Simulation summary

DFT-r2SCAN run on Cl adatom on Si-terminated NiSi2(111) (fluorite structure), one per surface cell, termination whose next layer down is (Ni) at a depth of 0.78 Å, periodic surface cell of 151 Å² (remark: not checked against measurements) finished: k∥-conserving fraction of electron reflection = 0.93, fraction of electron reflection that is interband = 0.25